Simulation summary

near-interface N_Si–H complex in SiO2/Si(001) model 3, 0.8 angstroms inside the SiO2 (amorphous) from interface 1 by HISS (remark: one site in one model; one charge is only metastable; the passivant doesn't stay bonded at the defect; its depth differs with its charge; the same calculation in HSE06 missed its lab check) => energy of the +2/0 charge transition level above the valence-band maximum of silicon -0.73 eV, energy of the +1/0 charge transition level above the valence-band maximum of silicon -1.61 eV